Calculated properties

Calculations on C5H5N2NaO4 [P-1] with r2SCAN + spin-orbit coupling yield a relaxation-time-normalized electrical conductivity of the undoped crystal along its most conductive axis at 900 K of 8.6e-05 ×10¹⁸ per Ω m s, a second-highest principal conductivity over scattering time at 900 K without doping of 1.5e-05 ×10¹⁸ per Ω m s and an undoped σ/τ along the least conducting axis at 900 K of 2e-06 ×10¹⁸ per Ω m s. Calculations on DyAsS [Pnma] with r2SCAN + spin-orbit coupling (remark: The undoped crystal's own electrons and holes change the coefficient by 10 μV/K or more up to 10¹⁹ per cm³ at 300 K, up to 10¹⁹ at 600 K and up to 10²⁰ at 900 K, and the second set's often at heavier doping and lower temperature too. Those values, of which some even have their sign reversed, hang on the gap, and on giving electrons and holes the same relaxation time. r2SCAN usually makes a gap too narrow. In the DFT code and without spin-orbit coupling, HSE06 gives these bands a gap of 0.03 eV) yield a ratio of a-axis electrical conductivity to relaxation time at room temperature without doping of 0.041 ×10¹⁸ per Ω m s, a ratio of a-axis electrical conductivity to relaxation time at 600 K without doping of 0.18 ×10¹⁸ per Ω m s, a ratio of a-axis electrical conductivity to relaxation time at 900 K without doping of 0.40 ×10¹⁸ per Ω m s, a σ_b/τ (undoped, 300 K) of 4.8 ×10¹⁸ per Ω m s, a σ_b/τ (undoped, 600 K) of 20 ×10¹⁸ per Ω m s and a σ_b/τ (undoped, 900 K) of 37 ×10¹⁸ per Ω m s. With r2SCAN + spin-orbit coupling, we obtain for RhV3O9 [C2/c] (remark: The undoped crystal's own electrons and holes change the coefficient by 10 μV/K or more up to 10¹⁹ per cm³ at 900 K, and the second set's often at heavier doping and lower temperature too. Those values, of which some even have their sign reversed, hang on the gap, and on giving electrons and holes the same relaxation time. r2SCAN usually makes a gap too narrow. HSE06 gives these bands a gap of 2.19 eV) a relaxation-time-normalized electrical conductivity of the undoped crystal at 600 K of 0.00084 ×10¹⁸ per Ω m s and a relaxation-time-normalized electrical conductivity of the undoped crystal at 900 K of 0.029 ×10¹⁸ per Ω m s. With r2SCAN + spin-orbit coupling, we obtain for Ca2NbN3 [C2/c] a relaxation-time-normalized electrical conductivity of the undoped crystal along its most conductive axis at 900 K of 0.0017 ×10¹⁸ per Ω m s, a second-highest principal conductivity over scattering time at 900 K without doping of 0.00053 ×10¹⁸ per Ω m s and an undoped σ/τ along the least conducting axis at 900 K of 0.00052 ×10¹⁸ per Ω m s. With HSE06 + spin-orbit coupling, we obtain for Re2SbO6 [C2/c] an undoped σ/τ along the least conducting axis at room temperature of 7.5 ×10¹⁸ per Ω m s, an undoped σ/τ along the least conducting axis at 600 K of 7.9 ×10¹⁸ per Ω m s and an undoped σ/τ along the least conducting axis at 900 K of 8.2 ×10¹⁸ per Ω m s. With r2SCAN + spin-orbit coupling, we obtain for Cu3VTe2Se2 [Cmm2] (remark: The undoped crystal's own electrons and holes change the coefficient by 10 μV/K or more up to 10¹⁸ per cm³ at 600 K and up to 10¹⁹ at 900 K, and the second set's often at heavier doping and lower temperature too. Those values hang on the gap, and on giving electrons and holes the same relaxation time. r2SCAN usually makes a gap too narrow) a ratio of a-axis electrical conductivity to relaxation time at 600 K without doping of 0.017 ×10¹⁸ per Ω m s, a ratio of a-axis electrical conductivity to relaxation time at 900 K without doping of 0.27 ×10¹⁸ per Ω m s, a σ_b/τ (undoped, 600 K) of 0.013 ×10¹⁸ per Ω m s, a σ_b/τ (undoped, 900 K) of 0.22 ×10¹⁸ per Ω m s, a conductivity-to-relaxation-time ratio (undoped, c direction, 600 K) of 0.012 ×10¹⁸ per Ω m s and a conductivity-to-relaxation-time ratio (undoped, c direction, 900 K) of 0.19 ×10¹⁸ per Ω m s. Calculations on Ag2ZnSiTe4 [I-42m] with r2SCAN + spin-orbit coupling (remark: The undoped crystal's own electrons and holes change the coefficient by 10 μV/K or more up to 10¹⁸ per cm³ at 600 K and up to 10¹⁹ at 900 K, and the second set's often at heavier doping and lower temperature too. Those values, of which some even have their sign reversed, hang on the gap, and on giving electrons and holes the same relaxation time. r2SCAN usually makes a gap too narrow. HSE06 gives these bands a gap of 0.75 eV) yield a relaxation-time-normalized electrical conductivity of the undoped crystal at room temperature of 0.0011 ×10¹⁸ per Ω m s, a relaxation-time-normalized electrical conductivity of the undoped crystal at 600 K of 0.084 ×10¹⁸ per Ω m s and a relaxation-time-normalized electrical conductivity of the undoped crystal at 900 K of 0.54 ×10¹⁸ per Ω m s. With r2SCAN + spin-orbit coupling, we obtain for orthorhombic silicon diarsenide (remark: The undoped crystal's own electrons and holes change the coefficient by 10 μV/K or more up to 10¹⁸ per cm³ at 900 K, and the second set's often at heavier doping and lower temperature too. Those values hang on the gap, and on giving electrons and holes the same relaxation time. r2SCAN usually makes a gap too narrow. HSE06 gives these bands a gap of 1.50 eV) a relaxation-time-normalized electrical conductivity of the undoped crystal at 600 K of 6.3e-05 ×10¹⁸ per Ω m s and a relaxation-time-normalized electrical conductivity of the undoped crystal at 900 K of 0.0057 ×10¹⁸ per Ω m s. Calculations on MgCd3Te4 [Amm2] with HSE06 + spin-orbit coupling yield a ratio of a-axis electrical conductivity to relaxation time at 900 K without doping of 0.00016 ×10¹⁸ per Ω m s, a σ_b/τ (undoped, 900 K) of 0.00015 ×10¹⁸ per Ω m s and a conductivity-to-relaxation-time ratio (undoped, c direction, 900 K) of 0.00015 ×10¹⁸ per Ω m s. With HSE06 + spin-orbit coupling, we obtain for NiP2Se6 [C2] an undoped σ/τ along the least conducting axis at room temperature of 2.2e-05 ×10¹⁸ per Ω m s, an undoped σ/τ along the least conducting axis at 600 K of 0.016 ×10¹⁸ per Ω m s and an undoped σ/τ along the least conducting axis at 900 K of 0.21 ×10¹⁸ per Ω m s. With r2SCAN + spin-orbit coupling, we obtain for Ge2Sb2Se5 [P-3m1] (remark: The undoped crystal's own electrons and holes change the coefficient by 10 μV/K or more up to 10¹⁸ per cm³ at 600 K and up to 10¹⁹ at 900 K, and the second set's often at heavier doping and lower temperature too. Those values hang on the gap, and on giving electrons and holes the same relaxation time. r2SCAN usually makes a gap too narrow. HSE06 gives these bands a gap of 0.38 eV) a relaxation-time-normalized electrical conductivity of the undoped crystal at room temperature of 0.0040 ×10¹⁸ per Ω m s, a relaxation-time-normalized electrical conductivity of the undoped crystal at 600 K of 0.19 ×10¹⁸ per Ω m s and a relaxation-time-normalized electrical conductivity of the undoped crystal at 900 K of 1.0 ×10¹⁸ per Ω m s. Calculations on AgHg2InTe4 [I-42m] with HSE06 + spin-orbit coupling yield a relaxation-time-normalized electrical conductivity of the undoped crystal at room temperature of 0.0084 ×10¹⁸ per Ω m s, a relaxation-time-normalized electrical conductivity of the undoped crystal at 600 K of 0.21 ×10¹⁸ per Ω m s and a relaxation-time-normalized electrical conductivity of the undoped crystal at 900 K of 0.73 ×10¹⁸ per Ω m s. Calculations on ullmannite-type IrSbS with r2SCAN + spin-orbit coupling yield a relaxation-time-normalized electrical conductivity of the undoped crystal at 900 K of 0.0013 ×10¹⁸ per Ω m s. With r2SCAN + spin-orbit coupling, we obtain for C14H6AgN7O3 [Cm] a relaxation-time-normalized electrical conductivity of the undoped crystal along its most conductive axis at 900 K of 0.0024 ×10¹⁸ per Ω m s, a second-highest principal conductivity over scattering time at 900 K without doping of 0.00015 ×10¹⁸ per Ω m s and an undoped σ/τ along the least conducting axis at 900 K of 2.6e-05 ×10¹⁸ per Ω m s. With r2SCAN + spin-orbit coupling, we obtain for Sr3In4Pb [Cmcm] (remark: The undoped crystal's own electrons and holes change the coefficient by 10 μV/K or more up to 10²⁰ per cm³ at 300 K, up to 10²¹ at 600 K and up to 10²¹ at 900 K, and the second set's often at heavier doping and lower temperature too. Those values hang on the overlap, and on giving electrons and holes the same relaxation time. r2SCAN can close a real gap. HSE06 gives these bands no gap) a ratio of a-axis electrical conductivity to relaxation time at room temperature without doping of 98 ×10¹⁸ per Ω m s, a ratio of a-axis electrical conductivity to relaxation time at 600 K without doping of 100 ×10¹⁸ per Ω m s, a ratio of a-axis electrical conductivity to relaxation time at 900 K without doping of 110 ×10¹⁸ per Ω m s, a σ_b/τ (undoped, 300 K) of 48 ×10¹⁸ per Ω m s, a σ_b/τ (undoped, 600 K) of 50 ×10¹⁸ per Ω m s and a σ_b/τ (undoped, 900 K) of 53 ×10¹⁸ per Ω m s. With HSE, we obtain for TlTbTe2 [R-3m] a ratio of a-axis electrical conductivity to relaxation time at 600 K without doping of 0.00088 ×10¹⁸ per Ω m s, a ratio of a-axis electrical conductivity to relaxation time at 900 K without doping of 0.031 ×10¹⁸ per Ω m s, a conductivity-to-relaxation-time ratio (undoped, c direction, 600 K) of 0.00088 ×10¹⁸ per Ω m s and a conductivity-to-relaxation-time ratio (undoped, c direction, 900 K) of 0.031 ×10¹⁸ per Ω m s. With r2SCAN + spin-orbit coupling, we obtain for ordered GaAs0.75P0.25 [P-43m] a relaxation-time-normalized electrical conductivity of the undoped crystal at 900 K of 0.0032 ×10¹⁸ per Ω m s. Calculations on ordered Bi2Se2.5S0.5 [C2/m] with r2SCAN + spin-orbit coupling (remark: The undoped crystal's own electrons and holes change the coefficient by 10 μV/K or more up to 10²⁰ per cm³ at 300 K, up to 10²¹ at 600 K and up to 10²¹ at 900 K, and the second set's often at heavier doping and lower temperature too. Those values, of which some even have their sign reversed, hang on the overlap, and on giving electrons and holes the same relaxation time. r2SCAN can close a real gap. HSE06 gives these bands a gap of 0.07 eV) yield a relaxation-time-normalized electrical conductivity of the undoped crystal at room temperature of 4.2 ×10¹⁸ per Ω m s, a relaxation-time-normalized electrical conductivity of the undoped crystal at 600 K of 9.7 ×10¹⁸ per Ω m s and a relaxation-time-normalized electrical conductivity of the undoped crystal at 900 K of 17 ×10¹⁸ per Ω m s. With r2SCAN + spin-orbit coupling, we obtain for Cu3VSe4 [P-43m] (remark: The undoped crystal's own electrons and holes change the coefficient by 10 μV/K or more up to 10¹⁸ per cm³ at 900 K, and the second set's often at heavier doping and lower temperature too. Those values hang on the gap, and on giving electrons and holes the same relaxation time. r2SCAN usually makes a gap too narrow. HSE06 gives these bands a gap of 1.69 eV) a relaxation-time-normalized electrical conductivity of the undoped crystal at 600 K of 0.0012 ×10¹⁸ per Ω m s and a relaxation-time-normalized electrical conductivity of the undoped crystal at 900 K of 0.051 ×10¹⁸ per Ω m s. Calculations on BaCuScTe3 [Cmcm] with HSE06 + spin-orbit coupling yield a relaxation-time-normalized electrical conductivity of the undoped crystal at room temperature of 1e-05 ×10¹⁸ per Ω m s, a relaxation-time-normalized electrical conductivity of the undoped crystal at 600 K of 0.0089 ×10¹⁸ per Ω m s and a relaxation-time-normalized electrical conductivity of the undoped crystal at 900 K of 0.11 ×10¹⁸ per Ω m s. With HSE06 + spin-orbit coupling, we obtain for GaGeAsSe [P3m1] a ratio of a-axis electrical conductivity to relaxation time at 600 K without doping of 0.00013 ×10¹⁸ per Ω m s, a ratio of a-axis electrical conductivity to relaxation time at 900 K without doping of 0.0089 ×10¹⁸ per Ω m s, a conductivity-to-relaxation-time ratio (undoped, c direction, 600 K) of 0.00029 ×10¹⁸ per Ω m s and a conductivity-to-relaxation-time ratio (undoped, c direction, 900 K) of 0.019 ×10¹⁸ per Ω m s. Calculations on Cu3VSe2S2 [Cmm2] with r2SCAN + spin-orbit coupling (remark: The undoped crystal's own electrons and holes change the coefficient by 10 μV/K or more up to 10¹⁸ per cm³ at 900 K, and the second set's often at heavier doping and lower temperature too. Those values hang on the gap, and on giving electrons and holes the same relaxation time. r2SCAN usually makes a gap too narrow. HSE06 gives these bands a gap of 1.77 eV) yield a relaxation-time-normalized electrical conductivity of the undoped crystal at 600 K of 0.00054 ×10¹⁸ per Ω m s and a relaxation-time-normalized electrical conductivity of the undoped crystal at 900 K of 0.030 ×10¹⁸ per Ω m s. With r2SCAN + spin-orbit coupling, we obtain for SrYAgTe2S [Cmcm] (remark: The undoped crystal's own electrons and holes change the coefficient by 10 μV/K or more up to 10¹⁸ per cm³ at 900 K, and the second set's often at heavier doping and lower temperature too. Those values hang on the gap, and on giving electrons and holes the same relaxation time. r2SCAN usually makes a gap too narrow. HSE06 gives these bands a gap of 1.39 eV) a ratio of a-axis electrical conductivity to relaxation time at 600 K without doping of 0.00019 ×10¹⁸ per Ω m s, a ratio of a-axis electrical conductivity to relaxation time at 900 K without doping of 0.012 ×10¹⁸ per Ω m s, a σ_b/τ (undoped, 600 K) of 0.00012 ×10¹⁸ per Ω m s, a σ_b/τ (undoped, 900 K) of 0.0070 ×10¹⁸ per Ω m s, a conductivity-to-relaxation-time ratio (undoped, c direction, 600 K) of 4.4e-05 ×10¹⁸ per Ω m s and a conductivity-to-relaxation-time ratio (undoped, c direction, 900 K) of 0.0024 ×10¹⁸ per Ω m s. With r2SCAN + spin-orbit coupling, we obtain for PdGeO4 [C2/m] a relaxation-time-normalized electrical conductivity of the undoped crystal at 900 K of 0.00020 ×10¹⁸ per Ω m s.